Simulation summary

amorphous In-Ga-Zn oxide (In:Ga:Zn = 10:1:1), O atom (bonded to 2 In, 1 Ga and 1 Zn at 1.84 to 2.27 Å), defect-free, quenched sample 5
functional: r2SCAN
remark: such values missed their lab check; a learned potential made the glass
electric quadrupole coupling constant C_Q of the O-17 nucleus: -3.60 MHz
η (EFG): 0.59

amorphous In-Ga mixed oxide with a molar In-to-Ga ratio of 2:1, O atom (bonded to 2 In and 1 Ga; 3.68 Å from the defect) at an O vacancy holding two H (charge +2; as one H on metal and a hydroxyl; the missing O was bonded to 2 In and 2 Ga; nearest metals Ga at 1.8 Å, Ga at 1.9 Å, In at 2.7 Å, In at 3.2 Å and Ga at 3.5 Å)
functional: LAK on r²SCAN geometries
remark: such values missed their lab check; a learned potential made the glass; includes a lasting rearrangement of the glass
electric quadrupole coupling constant C_Q of the O-17 nucleus: 4.94 MHz

amorphous In-Ga-Zn oxide (In:Ga:Zn = 5:1:3), O atom (bonded to 4 In; to 3 In without the defect; 3.98 Å from the defect) at an O vacancy holding one H (charge -1; as H on metal; the missing O was bonded to 3 In and 1 Zn; nearest metals In at 1.6 Å, In at 2.0 Å, Zn at 2.1 Å, In at 2.7 Å and In at 3.4 Å)
functional: r2SCAN
remark: such values missed their lab check; a learned potential made the glass; it may ionize in a larger cell; metals trap two of the electrons, and in HSE06 such forms are almost never as stable as charge +1
electric quadrupole coupling constant C_Q of the O-17 nucleus: 3.45 MHz
η (EFG): 0.36

amorphous In-Ga mixed oxide with a molar In-to-Ga ratio of 1:1, O atom (bonded to 1 In and 2 Ga; 3.19 Å from the defect) at an O vacancy holding two H (charge +2; as one H on metal and a hydroxyl; the missing O was bonded to 3 Ga; nearest metals Ga at 1.9 Å, Ga at 2.0 Å, Ga at 2.4 Å, In at 3.3 Å and Ga at 3.3 Å)
functional: LAK on r²SCAN geometries
remark: such values missed their lab check; a learned potential made the glass
electric quadrupole coupling constant C_Q of the O-17 nucleus: 3.51 MHz

amorphous Ga-Zn mixed oxide with a molar Ga-to-Zn ratio of 1:2, O atom (bonded to 2 Ga and 1 Zn at 1.89 to 2.07 Å), quenched, defect-free, sample ID 7
functional: r2SCAN
remark: such values missed their lab check; a learned potential made the glass
electric quadrupole coupling constant C_Q of the O-17 nucleus: 4.31 MHz
η (EFG): 0.70

In2O3 in the amorphous state, O atom (bonded to 3 In; to 4 In without the defect; 3.61 Å from the defect) at an O vacancy holding one H (charge +1; as H on metal; the missing O was bonded to 3 In; nearest metals In at 2.1 Å, In at 2.2 Å, In at 2.3 Å, In at 3.1 Å and In at 3.2 Å)
functional: r2SCAN
remark: such values missed their lab check; a learned potential made the glass
electric quadrupole coupling constant C_Q of the O-17 nucleus: -3.21 MHz
η (EFG): 0.63

amorphous Ga-Zn mixed oxide with a molar Ga-to-Zn ratio of 2:1, O atom (bonded to 2 Ga; 3.48 Å from the defect) at interstitial H (charge -1; as a hydroxyl; nearest metals Ga at 2.5 Å, Ga at 2.5 Å, Ga at 2.6 Å, Ga at 3.0 Å and Ga at 3.1 Å)
functional: HSE06 on r²SCAN geometries
remark: such values missed their lab check; a learned potential made the glass; metals trap two of the electrons; includes a lasting rearrangement of the glass
electric quadrupole coupling constant C_Q of the O-17 nucleus: -5.63 MHz

amorphous In-Ga mixed oxide with a molar In-to-Ga ratio of 1:2, O atom (bonded to 1 In and 2 Ga; 3.53 Å from the defect) at an O vacancy holding one H (charge +1; as H on metal; the missing O was bonded to 1 In and 2 Ga; nearest metals Ga at 1.9 Å, In at 2.2 Å, Ga at 2.3 Å, Ga at 3.1 Å and Ga at 3.7 Å)
functional: HSE06 on r²SCAN geometries
remark: such values missed their lab check; a learned potential made the glass
electric quadrupole coupling constant C_Q of the O-17 nucleus: 5.91 MHz